First-principles data

According to DFT-PBEsol, Cl6 Cu1 Li3 (R3, #146) has a maximum spin magnetic moment on a single atom of 0.701 Bohr magnetons.
At the HSE06+D3 level, ZrTi3Se12 (Cm) (-1% uniaxial strain along [100]) shows a volume of 22.1 Å³/atom.
Measurements on unstrained Fe3Pt (Cu3Au (L1_2) type, ordered, Pm-3m) find a saturation moment per atom of 2.2 μB (extrapolated to 0 K, magnetization). At the DFT-r2SCAN level, L12-ordered Fe3Pt ((111) in-plane biaxial strain of +1%) shows a net spin moment of 2.32 μB/atom.
According to MS2, Ag1 Bi1 Se4 Si1 (I-4, #82) has a volume of 27.3 Å³/atom.
At the PET-MAD-S 1.6 (machine-learned potential) level, ordered Ge0.5Sn0.5S0.5Te0.5 (P4/mmm, #123) shows a volume of 26.5 Å³/atom.
At the rev-vdW-DF2 level, Mo1 Te6 W2 (P-6m2, #187) shows a volume of 26.3 Å³/atom.
At the WC level, Pb2 S2 Se1 Zn1 (Cmc21, #36) ((001) in-plane biaxial strain of -0.5%) shows an electron effective mass of 0.37 m_e.
According to DFT (LDA), B2 iron monosilicide ((111) in-plane biaxial strain of +1.5%) has a volume of 10.2 Å³/atom.